First-principles data

V5Cr in P4/mmm by HISS => mean density of states in a window of roughly ±0.2 eV centred on E_F 0.987 states/eV per atom
SnCu3 in P63/mmc, hexagonal, -2% equibiaxial strain in (0001) by r²SCAN (remark: doubtful) => mean density of states in a window of roughly ±0.2 eV centred on E_F 0.286 states/eV per atom, total energy per atom referenced to zero strain 6.197 meV atom⁻¹
BiFePbSrO6 in F-43m, cubic by OFR2 (remark: not the ground state) => mean density of states in a window of roughly ±0.2 eV centred on E_F 0.215 states/eV per atom, spin polarisation of the electronic states near the Fermi level -85.25 %, largest on-site spin moment 2.467 Bohr magnetons
ZrSc2Zn2 in I4/mmm, tetragonal, fixed Mg2Sc2Zr cell by r²SCAN => mean density of states in a window of roughly ±0.2 eV centred on E_F 0.885 states/eV per atom, Drude ħω_p (rms average over x, y and z) 3.445 eV, ab-plane unscreened plasma frequency 3.812 eV, c-axis Drude plasma frequency 2.557 eV, product of resistivity and electron mean free path, averaged over directions 15.43 10⁻¹⁶ Ω m², basal-plane ρλ 12.61 10⁻¹⁶ Ω m²
BaAgGe in P-6m2 by OFR2 => mean density of states in a window of roughly ±0.2 eV centred on E_F 0.924 states/eV per atom, mean magnitude of the group velocity on the Fermi surface 3.227 10⁵ m/s
SnCu3Te4 in I-42m, tetragonal by mBEEF => mean density of states in a window of roughly ±0.2 eV centred on E_F 0.428 states/eV per atom
MgSc2CSn in P4/mmm by PBEsol => mean density of states in a window of roughly ±0.2 eV centred on E_F 0.147 states/eV per atom, VRH shear modulus G 82.06 GPa, E_Hill 192.4 GPa, elastic stiffness c11 226.1 GPa, elastic stiffness c12 36.08 GPa, elastic stiffness c13 43.90 GPa
Ta2ZnAl in Amm2, +1% biaxial strain in the (001) plane by HSE06 => mean density of states in a window of roughly ±0.2 eV centred on E_F 0.346 states/eV per atom, mean magnitude of the group velocity on the Fermi surface 4.738 10⁵ m/s, total energy per atom referenced to zero strain 3.518 meV atom⁻¹, average in-plane stress (tensile positive) 3.330 GPa
NiCuSb2 in P-3m1, +1% biaxial strain in the (11-20) plane by HSE06 => mean density of states in a window of roughly ±0.2 eV centred on E_F 0.277 states/eV per atom, mean magnitude of the group velocity on the Fermi surface 9.412 10⁵ m/s, total energy per atom referenced to zero strain 1.685 meV atom⁻¹, average in-plane stress (tensile positive) 1.417 GPa
Be5Ti in P6/mmm by PBEsol => mean density of states in a window of roughly ±0.2 eV centred on E_F 0.321 states/eV per atom, VRH shear modulus G 136.9 GPa, E_Hill 303.9 GPa, elastic stiffness c11 289.2 GPa, elastic stiffness c12 64.17 GPa, elastic stiffness c13 39.85 GPa
Sn4AgCo in P4/mmm, tetragonal, fixed CoCuSn4 cell by HSE03 => mean density of states in a window of roughly ±0.2 eV centred on E_F 0.353 states/eV per atom
Si3C in P3m1, trigonal, at 20 GPa by WC => mean density of states in a window of roughly ±0.2 eV centred on E_F 0.292 states/eV per atom, mean magnitude of the group velocity on the Fermi surface 9.253 10⁵ m/s
VMo3 in Cmcm, orthorhombic by vdW-DF-C09 => mean density of states in a window of roughly ±0.2 eV centred on E_F 0.561 states/eV per atom
IrMo3 in Pm-3n, cubic by PBEsol => mean density of states in a window of roughly ±0.2 eV centred on E_F 1.107 states/eV per atom
FeGaSn in F-43m by HSEsol (remark: not the ground state; doubtful) => mean density of states in a window of roughly ±0.2 eV centred on E_F 0.715 states/eV per atom, mean magnitude of the group velocity on the Fermi surface 5.590 10⁵ m/s
TaNTe in R-3m by revTPSS => mean density of states in a window of roughly ±0.2 eV centred on E_F 0.302 states/eV per atom